Compound, Symmetry, Theory, Result
trigonal WAlN2, #156, PBEsol, V/N 11.0 A^3/atom
rhombohedral CaSnN2, #166, r²SCAN, theoretical electronic band gap 0.52 eV
trigonal ordered Sc0.5Al0.5N, #156, PET-MAD-S 1.6 (machine-learned potential), V/N 12.4 A^3/atom
tetragonal InAl2PAs2, #119, PET-OMat-S (machine-learned potential), bulk modulus B 64 GPa